Q: What does PBEsol give for TiNbCo4 in F-43m?
A: The average DOS within approximately ±0.4 eV of the Fermi level is 1.457 states/eV per atom and the spin polarization around the Fermi energy is -8.19 %.

Task: estimate the PBE result for phi-AgIn2 in I4/mcm.
Answer: average DOS within approximately ±0.4 eV of the Fermi level 0.420 states/eV per atom

Task: estimate the PBE result for Hf_V (3-fold site) in V5B2Si in Fmmm (on 1 of 20 sublattice sites).
Answer: average DOS within approximately ±0.4 eV of the Fermi level 0.498 states/eV per atom

Task: estimate the r²SCAN result for RbZnH3 in Pm-3m.
Answer: average DOS within approximately ±0.4 eV of the Fermi level 0.049 states/eV per atom

Q: What does rev-vdW-DF2 give for SnWTe4 in P-6m2?
A: The average DOS within approximately ±0.4 eV of the Fermi level is 0.403 states/eV per atom.

Task: estimate the r2SCAN+rVV10 result for Ga substituting for Al (next to 6 Al, 2 Co, 2 Rh and 4 Ru) in Ru4RhCoAl6 in P4mm (16.7% Ga) (remark: doubtful).
Answer: average DOS within approximately ±0.4 eV of the Fermi level 0.484 states/eV per atom

Task: estimate the PBEsol result for neutral La_i in AuCu3-type LaSn3 (32-atom simulation cell).
Answer: average DOS within approximately ±0.4 eV of the Fermi level 0.531 states/eV per atom

Task: estimate the revPBE+SOC result for Hf2SSe2Te in P3m1 (remark: doubtful).
Answer: average DOS within approximately ±0.4 eV of the Fermi level 0.186 states/eV per atom